## PbI2, sheet
GGA-PBEsol results
average in-plane Young's modulus Y2D: 13.66 N/m

## NbTe2, sheet
GGA-PBEsol results
remark: doubtful
average in-plane Young's modulus Y2D: 40.35 N/m

## NbSe2, sheet
PET-MAD-S 1.6 (machine-learned potential) results
average in-plane Young's modulus Y2D: 54.23 N/m

## NbReS4, sheet
PET-OMat-S (machine-learned potential) results
average in-plane Young's modulus Y2D: 112.6 N/m

## ordered Cd0.5Zn0.5Br2, sheet
SevenNet-l3i5+D3(BJ) (machine-learned potential) results
average in-plane Young's modulus Y2D: 26.55 N/m

## GaS, sheet
GGA-PBE results
average in-plane Young's modulus Y2D: 76.51 N/m

## BiSbSe3, sheet
PET-OMAD-S (machine-learned potential) results
average in-plane Young's modulus Y2D: 46.84 N/m

## Si, sheet
GGA-PBE results
average in-plane Young's modulus Y2D: 69.93 N/m

## GaTe, sheet
r²SCAN results
average in-plane Young's modulus Y2D: 64.17 N/m

## MoS2, sheet
GGA-PBEsol results
average in-plane Young's modulus Y2D: 134.0 N/m

## PbCl2, sheet
GGA-PBE results
average in-plane Young's modulus Y2D: 16.20 N/m

## ordered GaSe0.5S0.5, sheet
GGA-PBE results
average in-plane Young's modulus Y2D: 71.67 N/m

## BSb, sheet
GGA-PBEsol results
average in-plane Young's modulus Y2D: 89.58 N/m

## GeSe, sheet
GGA-PBE results
average in-plane Young's modulus Y2D: 59.49 N/m

## KF, sheet
GGA-PBEsol results
average in-plane Young's modulus Y2D: 37.70 N/m

## MoTe2, sheet
GGA-PBEsol results
average in-plane Young's modulus Y2D: 86.10 N/m

## BP, sheet
PET-OMAD-S+D3(BJ) (machine-learned potential) results
average in-plane Young's modulus Y2D: 130.8 N/m

## HfSeS, sheet
GGA-PBEsol results
average in-plane Young's modulus Y2D: 75.75 N/m

## GeS, sheet
GGA-PBEsol results
average in-plane Young's modulus Y2D: 39.08 N/m

## SnPtSe4, sheet
revPBE results
average in-plane Young's modulus Y2D: 62.32 N/m

## WSSe, sheet
PET-OMat-S (machine-learned potential) results
average in-plane Young's modulus Y2D: 116.9 N/m

## P, sheet
GGA-PBEsol results
average in-plane Young's modulus Y2D: 54.83 N/m

## SnMgS2, sheet
PET-MAD-S 1.6 (machine-learned potential) results
average in-plane Young's modulus Y2D: 36.48 N/m

## GeSb2Se2Te2, sheet
rVV10 results
average in-plane Young's modulus Y2D: 75.97 N/m